DFT results

Compound, Case, Functional, Remark, log10 of the ZPE-corrected reverse rate constant in s⁻¹ at 125 °C, log10 of the ZPE-corrected reverse rate constant in s⁻¹ at 400 °C
"Si3≡Si• dangling bond near the SiO2/Si(001) interface, model 3", "0.8 Å into the Si from interface 2, total charge 0, reaction: Si• + H2O → Si-OH + H", r²SCAN + transition-state theory with a kT/h prefactor, "one path at one site in one model; the bonds that change differ from those named; the released atom ends up bonded, not free; an end point may not be fully relaxed; the path dips below its end; the products have a lower arrangement; not checked against measurements", 3.4, 7.5